First-principles data

zinc blende indium(III) phosphide (F$\bar{4}$3m), vacancy-mediated Y diffusion on the In sublattice, path: the lowest for long-range travel, charge -3 by GGA-PBEsol => migration energy ΔE$_m$ 1.57 eV
Ti5Si3 (P63/mcm), Si on Ti's site paired with one Ti vacancy by GGA-PBEsol (remark: the same calculation in r2SCAN missed its lab check on diffusion in compounds; a lower path may exist; the path runs obliquely to this direction) => migration barrier along c 1.73 eV, activation enthalpy for diffusion parallel to c, ΔH$_f$ + ΔH$_m$, at stoichiometry and 300 °C 7.81 eV
cubic calcium fluoride, migration of the Ga interstitial, path: the lowest for long-range travel, charge +1 by GGA-PBEsol (remark: not checked against measurements) => migration energy ΔE$_m$ 1.74 eV
nickel disilicide (Fm$\bar{3}$m), migration of the Fe interstitial by optB86b-vdW on r²SCAN geometries (remark: not checked against measurements) => 3D migration barrier 3.43 eV, dissolution energy of Fe at the rate-limiting saddle point (reference: bulk iron) 3.53 eV, energy cost of the true interstitial over the most stable form, where it replaces a host atom on its site 0.29 eV, migration barrier for purely interstitial diffusion, without occupying a host lattice site 3.60 eV
TaTiN$_2$ (I4$_1$/amd), migration of the Be interstitial, an ordered alloy by PBEsol on r²SCAN geometries (remark: not checked against measurements) => activation energy for migration in the [100] direction 1.70 eV, 3D migration barrier 1.84 eV, dissolution energy of Be at the rate-limiting saddle point (reference: bulk beryllium) 5.68 eV
B4 zinc(II) oxide, migration of the Fe interstitial, path: the lowest for long-range travel within one plane, charge +2 by GGA-PBEsol (remark: not checked against measurements) => migration energy ΔE$_m$ 0.19 eV
rhodium aluminide (Pm$\bar{3}$m), vacancy-mediated migration of Ir, starting from Ir on Al's site and a vacancy of Al, whose lowest pair has Ir moved to Rh's site by optB86b-vdW on r²SCAN geometries (remark: not checked against measurements; an upper bound; activation energies built on it missed their lab check) => 3D migration barrier 2.15 eV, highest saddle-point energy for solute jumps, relative to the most stable solute–vacancy pair 1.78 eV
diffusion of the Si self-interstitial in bulk B20 CoSi by RPBE (remark: the same calculation in r2SCAN missed its lab check; the defect's lowest form includes an antisite, and might come apart) => activation barrier for migration 0.69 eV
diffusion of the pair of substitutional Mg and a vacancy on Si sites along the (112)[1-10] symmetric tilt grain boundary in C11b WSi2 by GGA-PBEsol (remark: not checked against measurements) => energy barrier to migration along [1$\bar{1}$0] 2.37 eV, energy barrier to migration along [11$\bar{1}$] 3.48 eV, excess migration barrier over bulk for the easiest direction 1.55 eV, migration barrier in the easiest direction minus the bulk's, plus the segregation energy -0.66 eV
niobium mononitride (P$\bar{6}$m2), vacancy-mediated migration of Au, on N's site, paired with a vacancy of N by optB86b-vdW on r²SCAN geometries (remark: not checked against measurements; activation energies built on it missed their lab check) => migration barrier within the (001) plane 3.34 eV, upper bound on the 3D migration barrier 4.20 eV, highest saddle-point energy for solute jumps, relative to the most stable solute–vacancy pair 1.50 eV
diffusion of the interstitial N along the coincidence interface of C54 TiSi2(001) with Ru(0001), matched at 1:3 surface cells, rotated by 29.9°, Ru strained by 2% and 1.4%, with a the shortest axis and c the longest by r²SCAN (remark: this method missed its lab check; an idealized interface) => energy barrier to migration along [110] 0.73 eV, E$_m$ (in-plane, ⊥ [110]) 0.89 eV, excess migration barrier over bulk for the easiest direction -0.20 eV, migration barrier in the easiest direction minus the bulk's, plus the segregation energy -0.54 eV
niobium disilicide (P6$_2$22), vacancy-mediated migration of Ni, on Nb's site, paired with a vacancy of Nb by RPBE on r²SCAN geometries (remark: not checked against measurements; an upper bound; activation energies built on it missed their lab check) => activation energy for migration in the [001] direction 4.34 eV, upper bound on the 3D migration barrier 4.50 eV, highest saddle-point energy for solute jumps, relative to the most stable solute–vacancy pair 2.43 eV
diffusion of the pair of substitutional Si and a vacancy on Ta sites along the (11-22) twin boundary in WC-type TaN by GGA-PBEsol (remark: not checked against measurements) => energy barrier to migration along [1$\bar{1}$00] 3.07 eV, energy barrier to migration along [11$\bar{2}$$\bar{3}$] 2.62 eV
OsAl (Pm-3m), Re migration by the vacancy mechanism, on Al's site, paired with a vacancy of Al by RPBE on r²SCAN geometries (remark: not checked against measurements; activation energies built on it missed their lab check) => 3D migration barrier 5.02 eV, highest saddle-point energy for solute jumps, relative to the most stable solute–vacancy pair 5.02 eV
niobium diboride (P6/mmm), migration of the Be interstitial by r²SCAN (remark: not checked against measurements; the ideal crystal is unstable in this method) => migration barrier within the (001) plane 1.63 eV, 3D migration barrier 1.71 eV, dissolution energy of Be at the rate-limiting saddle point (reference: bulk beryllium) 6.65 eV, energy cost of the true interstitial over the most stable form, where it replaces a host atom on its site 0.82 eV, migration barrier for purely interstitial diffusion, without occupying a host lattice site 0.80 eV
gold (Fm$\bar{3}$m), vacancy-mediated migration of Mo, on Au's site, paired with a vacancy of Au by optB86b-vdW on r²SCAN geometries (remark: not checked against measurements) => 3D migration barrier 1.44 eV, highest saddle-point energy for solute jumps, relative to the most stable solute–vacancy pair 1.44 eV, solute–vacancy binding energy (positive = attractive) 0.03 eV